First-principles data

[DFT-LDA] Sn4SeTe7 (Pm): density of states within about 0.4 eV of the Fermi level = 0.456 states/eV per atom
[PBE+D3(BJ)] CuIn2 (I4/mcm), 20 GPa: volume = 16.4 Å³ per atom